Calculated properties

zinc blende gallium(III) arsenide, vacancy–N complex (v_Ga–N_As), charge -2, spin 1/2, about C1 symmetry, nucleus: Ga with 4 As at 2.47 to 2.50 Å, 5.77 Å from the atom with the most spin by PBEsol on HSE06 geometries -> site spin magnetisation (Voronoi-cell integration) 0.031 electrons
diamond cubic silicon, N–Au complex (N_Si–Au_Si), charge +1, spin 1/2, about C1 symmetry, nucleus: Au with 3 Si at 2.42 to 2.44 Å, part of the defect, 2.42 Å from the atom with the most spin by PBEsol on HSE06 geometries -> site spin magnetisation (Voronoi-cell integration) 0.149 electrons
monoclinic hafnia (P2₁/c), C at the O position (C_O), charge +1, spin 1/2, on the O site with 3 Hf at a mean 2.08 Å, about C1 symmetry, nucleus: Hf with 7 O at 2.04 to 2.24 Å, 3.14 Å from the atom with the most spin by r²SCAN on HSE06 geometries -> site spin magnetisation (Voronoi-cell integration) 0.011 electrons
alpha-quartz silicon dioxide (P3₂21), interstitial Au (Auᵢ), charge +2, spin 1/2, about C2 symmetry, nucleus: Au with 2 O at 2.04 Å, part of the defect and with the most spin by DD-PBE0 on HSE06 geometries -> site spin magnetisation (Voronoi-cell integration) 0.665 electrons
cubic yttria (Ia3̄), missing Y atom (v_Y), charge +2, spin 3/2, on the Y site with 6 O at a mean 2.28 Å, about C2 symmetry, nucleus: Y with 6 O at 2.18 to 2.62 Å, 4.75 Å from the atom with the most spin, mean of 2 alike by PBEsol on HSE06 geometries (remark: the state is in doubt; the ground state is unsure) -> site spin magnetisation (Voronoi-cell integration) 0.000 electrons
4H-silicon carbide, B at the C position (B_C), 4H polytype, charge +1, spin 1, on the quasi-cubic site of C, about Cs symmetry, nucleus: Si with 4 C at 1.88 to 1.90 Å, 3.21 Å from the atom with the most spin by PBEsol on HSE06 geometries (remark: the ground state is unsure) -> site spin magnetisation (Voronoi-cell integration) 0.009 electrons
rutile titania (P4₂/mnm), missing O atom (v_O), charge +1, spin 1/2, about Cs symmetry, nucleus: Ti with 6 O at 1.87 to 2.02 Å, 2.82 Å from the atom with the most spin by DD-PBE0 on HSE06 geometries (remark: the defect's images may have set the spin's place; its structure isn't quite that of the measured centre) -> site spin magnetisation (Voronoi-cell integration) 0.137 electrons
orthorhombic disilicon dinitride oxide (Si₂N₂O) (Cmc2₁), missing O atom (v_O), charge -1, spin 1/2, about C1 symmetry, nucleus: Si with 1 O at 1.64 Å and 3 N at 1.72 to 1.74 Å, 3.18 Å from the atom with the most spin by PBEsol on HSE06 geometries -> site spin magnetisation (Voronoi-cell integration) 0.014 electrons